Computed values

WBr5* + Si* → WBr4* + SiBr* step on the (110) surface of W; rev-vdW-DF2 (remark: this method puts whole depositions too far uphill); reaction energy with each species adsorbed separately -0.26 eV
the gas-phase reaction Si(OMe)3(dmp) → Si(OMe)3 + dmp, dmp: 3-dimethylaminopropyl; r2SCAN-D4//PBE0-D3(BJ) (remark: not checked against measurements); bond strength as the dissociation enthalpy at T = 298 K 358.3 kJ mol⁻¹
dissociative ionization of gas-phase CClBr3 by electron impact to give CBr3⁺ + Cl + 2e⁻; ωB97M-V//ωB97X-D3(BJ); thermochemical onset at 0 K 10.73 eV
Cu on the Al site at the metastable symmetric Σ5 [001] tilt boundary with (310) boundary plane in θ-CuAl2, substituting for Al 1.2 Å from the boundary plane, one antisite atom per 0.91 nm²; r²SCAN (remark: not checked against measurements); E_seg vs. substitutional solute in bulk CuAl2 (E_seg < 0: segregation favored) -0.49 eV
bare Mo(110), reaction [C4H9O3P]H* + MoOCl4 → [C4H9O3P]MoOCl3* + HCl at a full inhibitor layer of butylphosphonic acid (bound by BuPO3H2 → PC4H10O3* + ½ H2; 5.9 per nm²), 1.54 nm² cell, gas at 10 Pa; transition-state theory on optB88-vdW//r2SCAN+rVV10 (remark: not checked against measurements; each molecule is taken to wait as the bound ion; from a constrained structure, not a true saddle; its electronic state is in doubt; with estimated vibrations); decadic logarithm of the reaction probability per incident molecule at 400 °C -29.7
gas-phase reaction FeCp(SiH3)(CO)2 → Fe(SiH3)(CO)2 + Cp; PBE0-D3(BJ) (remark: not checked against measurements; a ground state's spin is unsure); bond strength as the dissociation enthalpy at T = 298 K 404.5 kJ mol⁻¹; reaction entropy change at 298 K, 1 bar 224 J/(mol K)
hydroxylated MgO(111), with 13.1 bridging OH per nm², band of the bend of OH bonded to three Mg and Mo (the lower in wavenumber of 2 such; one mode per cell) at the reacting site after the step O-H* + MoO2Cl2 → O-MoO2Cl* + HCl, 0.9 nm² cell; r2SCAN+rVV10 (remark: such values missed their lab check in r2SCAN+rVV10; the product may have lower forms); ω_harm 816 cm^-1; harmonic freq. (deuterated, H → D) 594 cm^-1
low-density amorphous InGaZnO4 (5.24 g/cm³), O atom (bonded to 2 Ga and 1 Zn; 2.46 Å from the defect) at an O vacancy (charge +2; the missing O was bonded to 1 In and 2 Zn; nearest metals Zn at 2.2 Å, In at 2.4 Å, Zn at 3.0 Å, Ga at 3.1 Å and Ga at 3.2 Å); r²SCAN (remark: such values missed their lab check; a learned potential made the glass); ¹⁷O quadrupolar coupling constant C_Q 4.11 MHz; electric field gradient asymmetry parameter 0.86
Cl–Pt pair (neutral atoms, isolated), lowest electronic state found, relative to the separate atoms; scalar-relativistic MP2 (remark: not checked against measurements); interaction potential at an internuclear distance of 0.45 Å 2535.5 eV; interaction potential at an internuclear distance of 0.5 Å 1830.7 eV; interaction potential at an internuclear distance of 0.6 Å 1020.1 eV; interaction potential at an internuclear distance of 0.7 Å 603.3 eV; interaction potential at an internuclear distance of 0.8 Å 361.3 eV; interaction potential at an internuclear distance of 0.9 Å 217.6 eV
gaseous TaF5(PMe3), name: pentafluoro(trimethylphosphine)tantalum; ωB97M-V without VV10//ωB97X-D3(BJ); dipole moment 6.40 D
alpha-gallium nitride, interstitial F atom (F_{i}), charge 0, spin 1/2, about Cs symmetry, nucleus: Ga with 4 N at 1.88 to 1.95 Å, 1.88 Å from the atom with the most spin; r2SCAN on HSE06 geometries (remark: this charge is never the stable one); ⁶⁹Ga quadrupole coupling constant 17.9 MHz; atomic spin population (Voronoi partitioning) -0.005 electrons
the gas-phase reaction Ru(Me-amd)2 + H2O → Ru(OH)(Me-amd) + HMe-amd, Me-amd: N,N'-dimethylacetamidinato; ωB97M(2)//PBE0-D3(BJ) (remark: not checked against measurements; the saddle lies below the separated products; the barrier from the reactants' complex may be much higher); enthalpy of activation at 298 K (one step, relative to separated reactants) 19.6 kJ mol⁻¹